First-principles data

We ran r²SCAN+rVV10 on a short-circuited Zr(0001)/wurtzite Al₀.₇₅Sc₀.₂₅N(0001)/Zr(0001) capacitor (8 cation planes thick, ordered alloy with zigzag chains of the rarer cation, hcp Zr strained to fit the film, single domain, planes counted from the interface that the polarization points away from) (remark: not checked against measurements; an interface reacted) and found that its Fermi-level density of states of cation layer 7 is 0.0080 per eV per cation and its Fermi-level density of states of cation layer 8 is 0.048 per eV per cation.
When an O atom (neighbours Ga at 1.85 Å (which has 4 O), Zn at 2.00 Å (4 O), Zn at 2.08 Å (5 O), Zn at 2.28 Å (5 O); H at 2.00 Å; 2.0 Å from the defect) at interstitial H (charge 0; as H on metal; nearest metals Zn at 1.8 Å, Ga at 2.3 Å, Zn at 2.4 Å, Ga at 2.5 Å and Ga at 3.3 Å) in amorphous InGaZnO₄ generated with a cooling rate of 270 K/ps is calculated with DFT-r2SCAN (remark: a learned potential made the glass; the structure isn't a minimum in HSE06; this form is never the stable one in HSE06), the isotropic hyperfine interaction constant of the ¹⁷O nucleus is -70.0 MHz, the smallest-magnitude principal value of the ¹⁷O hyperfine tensor is -48.0 MHz, the ¹⁷O hyperfine principal value (intermediate in magnitude) is -48.0 MHz and the principal ¹⁷O HFCC (largest in magnitude) is -114 MHz.
When an In atom (bonded to 5 O; 3.60 Å from the defect) at an O vacancy holding one H (charge -1; as H on metal; the missing O was bonded to 3 In and 1 Zn; nearest metals In at 1.7 Å, Zn at 2.1 Å, In at 2.5 Å, In at 2.6 Å and In at 3.4 Å) in amorphous multicomponent oxide with In, Ga and Zn cations in a mole ratio of 5:1:3 is calculated with DFT-r2SCAN (remark: such values missed their lab check, which had only other elements; a learned potential made the glass; it may ionize in a larger cell; metals trap two of the electrons, and in HSE06 such forms are almost never as stable as charge +1), the ¹¹⁵In C_Q is -173 MHz and the EFG tensor asymmetry is 0.36.
We ran optB88-vdW//rev-vdW-DF2 on the reaction MoCl4* + Si* → MoCl3* + SiCl* on Si-terminated hexagonal MoSi2(10-11) (remark: this method puts whole depositions too far uphill; the surface itself rearranges) and found that its ΔE of reaction with adsorbates at infinite separation is -0.88 eV.
We ran HSE06 ΔSCF on r²SCAN+rVV10 geometries on an O atom (in a molecule with no bond to the surface; bonded to H and C; accepting 2 H bonds from O, donating an H bond to O) of intact adsorbed MeOH on hydroxylated α-cristobalite SiO₂(101) (single silanols, 4.9 OH/nm²) (adsorption density 0.61 nm⁻²) (remark: its lab check passed, but had no case like this) and found that its O 1s BE (vs. E_vac of the adsorbate-free surface, one-point calibration to experiment) is 539.12 eV and its E_B(O 1s) − E_B(substrate O 1s) is 1.17 eV.
We ran DFT (LDA) on cubic zinc-blende GaN with 20.8% of the cations substituted by B (cell and ions relaxed to zero stress, single Ga₃₈B₁₀N₄₈ SQS cell) (remark: the same calculation in HSE06 missed its lab check) and found that its calculated band-gap energy (counting any defect levels) is 2.54 eV.
When Ir substituting for Al in alpha-aluminium oxide (spin state with total moment 2 μB for defect charge -2 and 1 μB for defect charge -3) is calculated with DD-r²SCAN (remark: one charge is never the lowest (negative U); the spin is unsure; one vibration describes it poorly; such barriers missed their lab check, and real ones can be far lower), the ΔE_b for electron capture, q = -2 (classical, from potential energy curves along the configuration coordinate) is 0.44 eV.
When gas-phase GeCl₃⁺ production via e⁻ + Ge(SiCl₃)Cl₃ → GeCl₃⁺ + SiCl₃ + 2e⁻ is calculated with B2GP-PLYP-D3(BJ)//ωB97X-D3(BJ) (remark: not checked against measurements), the minimum energy thermochemically required for the reaction at 0 K is 11.45 eV.
We ran HSE06 ΔSCF on r²SCAN+rVV10 geometries on a C atom (in C6H18N3Ti; bonded to 3 H and N; one of 6 alike) of the adsorbed product of the step N-H* + Ti(NMe2)4 → N-Ti(NMe2)3* + HNMe2 on (0001) face of beta-Si₃N₄ bearing 6.0 NH₂ and 6.0 NH species per square nanometre (adsorption density 0.67 nm⁻²) (remark: its lab check passed, but had no case like this; the product may have lower forms) and found that its C 1s BE (vs. E_vac of the adsorbate-free surface, one-point calibration to experiment) is 289.95 eV.
We ran ωB97M-V//ωB97X-D3(BJ) on gaseous TiCl3(OMe2) (name: trichloro(dimethyl ether)titanium) (remark: not checked against measurements) and found that its AEA is 1.56 eV.
We ran r²SCAN with a full core hole on an O atom (neighbours Ga at 1.82 Å (which has 5 O), Zn at 1.91 Å (4 O), Zn at 2.07 Å (5 O)) in amorphous multicomponent oxide with In, Ga and Zn cations in a mole ratio of 1:3:2 (defect-free, melt-quenched sample 4, broadened by 1 eV, energy scale aligned to the experimental peak of ZnO) (remark: such values missed their lab check; a learned potential made the glass) and found that its X-ray absorption onset E_onset at the O K edge (0.25 Mb criterion) is 532.13 eV, its O K-edge XAS centroid (528–548 eV) is 538.65 eV, its O K-edge XANES peak energy (peak 1 of 4) is 534.5 eV, its position of the 2nd of 4 oxygen K-edge absorption peaks is 537.0 eV, its O K-edge XANES peak position (peak 3 of 4) is 539.4 eV and its E_peak (O K-edge XAS, peak 4 of 4) is 546.7 eV.
When the Te + Cl⁻ dissociation channel of gas-phase TeCl⁻ is calculated with ωB97M-V//ωB97X-D3(BJ) (remark: not checked against measurements), the E_diss at 0 K is 1.37 eV.
We ran harmonic transition-state theory on r²SCAN+rVV10//rev-vdW-DF2 on CH₃CH₂CHC* → CH₃CHCHC* + H* on Co/Si-terminated CoSi(100) (remark: the same calculation in rev-vdW-DF2 missed its lab check on barriers; the slab's lower magnetic state isn't used) and found that its 200 °C forward rate constant, log10(k/s⁻¹) is 8.6, its 300 °C forward rate constant, log10(k/s⁻¹) is 9.3, its 400 °C forward rate constant, log10(k/s⁻¹) is 9.8 and its base-10 logarithm of the per-site reverse rate constant in s⁻¹ at 300 °C and unit coverages is 9.3.
We ran transition-state theory on rev-vdW-DF2//r²SCAN+rVV10 on the reaction Ru(EtCp)2 → C14H17Ru* + H* (by C-H scission; Ru(EtCp)2 = bis(ethylcyclopentadienyl)ruthenium) at a full inhibitor layer of (dimethylamino)trimethylsilane (bound by SiMe3(NMe2) → SiC5H14N* + ½ H2; 1.9 per nm²), less one molecule per cell, on bare Ru(0001) (1.57 nm² cell, gas at 10 Pa) (remark: not checked against measurements; an unconfirmed saddle; assumes that the H is carried off; with estimated vibrations) and found that its log10 of the net rate per site in s⁻¹ at 150 °C, ignoring competing reactions is 4.2, its log10 of the net rate per site in s⁻¹ at 250 °C, ignoring competing reactions is 4.1 and its log10 of the net rate per site in s⁻¹ at 350 °C, ignoring competing reactions is 4.1.
When a surface Co atom (bonded to 7 Si, and to Br of the adsorbate; 0.5 Å below the adsorbate-free surface's top heavy atom) beside adsorbed atomic Br on uncovered (111) face of CoSi₂ with a terminal silicon–cobalt–silicon trilayer (adsorption density 0.91 nm⁻²) is calculated with PBEsol ΔSCF on r²SCAN+rVV10 geometries (remark: its lab check passed, but had no case like this; its calibration, in a metal, may not carry over), the Co 2p3/2 binding energy (referenced to the Fermi level, calibrated to one measured line) is 778.29 eV.
When a-InGaZnO (In:Ga:Zn = 1:1:2) with one O atom replaced by Cl (where the removed O had bonds to In (2.04 and 2.17 Å) and Zn (2.07 and 2.10 Å)) is calculated with DD-PBE0 (remark: a learned potential made the glass; not checked against measurements; one site in one model; includes a lasting rearrangement of the glass), the reaction energy for filling the oxygen vacancy with ½Cl₂ (charge state 0 → +1, Fermi level at the CBM, negative if favorable) is -1.56 eV and the reaction energy for filling the oxygen vacancy with ½Cl₂ (charge state +2 → +1, Fermi level at the CBM, negative if favorable) is -3.73 eV.
We ran LC-ωPBE-D3(BJ)/SMD//B3LYP-D4 on the wet-etch step in which H₃PO₄ in water breaks the Ge-O bond of GeF₃-OSiH₃ (cluster model of the oxide formed on SiGe) (3 additional explicit water molecules, 1 M etchant, associative mechanism) (remark: this method missed its lab check; no saddle was found, so a constrained structure stands in for it) and found that its ΔG‡(TS1) vs. separated reactants (Ge–O formation + H transfer, 25 °C) is 35.6 kJ mol⁻¹.
When the reaction Si-H + H2 → Si-H + H2 of one molecule with one Si-H bond in a-Si:H with 10 at.% H (H₁₂Si₁₀₈ model) (at one 1.5 Å bond picked for a low transition state, with the attacked Si bonded to 1 H and 3 Si, and the leaving H to 1 Si) is calculated with r²SCAN+rVV10 (remark: not checked against measurements; a learned potential made the glass; some cells of the glass have a lower form), the energy of the unreacted molecule adjacent to the bond vs. the isolated molecule and guest-free glass is 1.26 eV.
We ran DD-r²SCAN on interstitial Ti in monoclinic HfO2 [P21/c] (in its lowest form at each charge) (remark: the spin is unsure; not checked against measurements) and found that its lowest principal elastic dipole moment at charge +2 and E_F = E_v (positive sign: defect expands the lattice) is -2.0 eV, its intermediate principal value of the force dipole tensor (elastic dipole, positive for dilation of the crystal) in the +2 charge state, E_F at the valence band top is 10.5 eV and its largest principal value of the elastic dipole tensor in charge state +2 with the Fermi level at the VBM (positive for lattice expansion) is 22.0 eV.
When a Ga atom (bonded to 4 O at 1.79 to 1.95 Å) in amorphous oxide of In and Ga in the atomic ratio 1:5 (melt-quench model no. 1, without defects) is calculated with r²SCAN with semicore states (remark: such values missed their lab check; a learned potential made the glass), the ⁷¹Ga NMR quadrupolar coupling parameter C_Q is 29.7 MHz.
We ran r²SCAN+rVV10 on the reaction C5H7O2* + H2O → Hacac + OH* at a full inhibitor layer of acetylacetone (enol) (bound by Hacac + OH* → C5H7O2* + H2O; 2.0 per nm²) on amorphous TiO2 with 4.1 OH per nm² (1.46 nm² cell) (remark: this method missed its lab check on layers' densities and losses; one patch of a glass that a learned potential made) and found that its ΔE‡ (from the adsorbed state) is 0.69 eV, its transition-state energy relative to the separated reactants is 0.01 eV, its reaction energy with the products still adsorbed, referenced to the separated reactants is -0.05 eV, its reaction energy from the separated reactants to the separated products is 0.82 eV and its energy of desorption of the volatile product is 0.87 eV.
We ran ωB97M-V without VV10//ωB97X-D3(BJ) on gaseous AsOI (name: iodooxoarsenic) and found that its μ is 2.61 D.
When a 6-atom Rh cluster on Cu(111) (unreacted with the surface) is calculated with r²SCAN+rVV10 (remark: this method missed its lab check), the energy of the heaped or upright form less the flat-lying form is 0.90 eV.
When the etch step *GaCl2 + HF(g) → *GaCl2-F + H (on 1 N) (HF splitting its H-F bond) on GaN(0001), with three Cl for every four top Ga atoms (1.05 nm² cell) is calculated with HSE06-D3(BJ)//r²SCAN+rVV10 (remark: not checked against measurements; the polar slab has an unscreened field), the E_ads before reaction (negative = bound) is -0.39 eV.